crystal; symmetry; system; theory; remark; work function [eV]
TaGeSi; P3212; (0001) surface, 4.4 Å film; PBEsol; -; 4.39
AlAsMn₂; #4; (100)-oriented surface, t_film = 9.4 Å; r²SCAN; doubtful; 4.27
MoSnSi; P3212; (0001) surface, 4.7 Å film; PBEsol; -; 4.36
NiPd; #166; (101̄0)-oriented surface, t_film = 6.1 Å; LDA; -; 5.35
VSnS4; P2/m; sheet, 1 layer; LDA; -; 6.06
ordered W₀.₅Mo₀.₅; #74; (001)-oriented surface, t_film = 4.4 Å; LDA; -; 4.76
GeNiSi; F-43m; (110) surface, 4.0 Å film; PBEsol; -; 4.65
CrMo₃N₄; #187; (112̄0)-oriented surface, t_film = 5.6 Å; PBE; doubtful; 4.22